Crystal  Space group  Method  Remark  Magnetization M [μB per atom]
rhombohedral K2Na2BeP2  R-3m, no. 166  DFT (r2SCAN)  -  0.00
tetragonal La5Bi2Th3SbO8Te  P4mm, no. 99  hybrid DFT (HSE06)  -  0.00
orthorhombic K4LiMgTaNiAs4  I222, no. 23  DFT (r2SCAN)  -  0.00
orthorhombic Li2H  Pbcn, no. 60  r2SCAN+rVV10  -  0.00
orthorhombic CaNi2CuZn2  Cmmm, no. 65  DFT (r2SCAN)  -  0.00
orthorhombic LiScPt  Cmcm, no. 63  BEEF-vdW  -  0.00
tetragonal Ba2AgCd2V3O12  I41/acd, no. 142  DFT (r2SCAN)  -  0.00
tetragonal LaTcO5  P4/nmm, no. 129  DFT (r2SCAN)  -  0.00
tetragonal TiTaVO6  P42nm, no. 102  r2SCAN+U  -  0.00
K4Sn3Nb8O24  R3m  DFT (r2SCAN)  -  0.00
rhombohedral TlPbF3  R3m, no. 160  r2SCAN+rVV10  -  0.00
orthorhombic FeGa3N4  Pmm2, no. 25  DFT (r2SCAN)  -  0.00
monoclinic Ba3Nb5O14N  Pc, no. 7  r2SCANh  -  0.00
rhombohedral Fe6Co  R-3m, no. 166  DFT (r2SCAN)  -  2.50
rhombohedral SnGeO3  R-3, no. 148  DFT (r2SCAN)  -  0.00
NaLiTe  Pnma  r2SCAN+rVV10  -  0.00
rhombohedral Ba15O14  R-3m, no. 166  optB86b-vdW  -  0.00
laitakarite (Bi4Se2S)  -  optB86b-vdW  -  0.00
cubic Na16In4SnTe12  I23, no. 197  hybrid DFT (HSE06)  -  0.00
HfZr2N4  C2/m  hybrid DFT (HSE06)  -  0.00
Hf2Al5Si  P-4m2  DFT (r2SCAN)  -  0.00
orthorhombic NaLuF4  Pnma, no. 62  DFT (r2SCAN)  -  0.00
orthorhombic Tb2GeH3  Cmcm, no. 63  DFT (r2SCAN)  4f moments left out  0.00
orthorhombic Sr2AuSi3  Fmmm, no. 69  DFT (r2SCAN)  -  0.00
monoclinic GeAs2Te4  Cm, no. 8  r2SCAN+rVV10  -  0.00
orthorhombic NaSrI2Br  Pnma, no. 62  DFT (r2SCAN)  -  0.00
cubic RhIrAl2  Fm-3m, no. 225  DFT (r2SCAN)  -  0.00
cubic InTe  Fm-3m, no. 225  DFT (r2SCAN)  -  0.00
orthorhombic Cu3Se4  Amm2, no. 38  DFT (r2SCAN)  -  0.00
trigonal RuTe2  P-31m, no. 162  DFT (r2SCAN)  -  0.00
rhombohedral K2LiCoH6  R-3m, no. 166  r2SCAN+rVV10  -  0.00
cubic Mo6O3Br8  Pm-3m, no. 221  DFT (r2SCAN)  -  0.12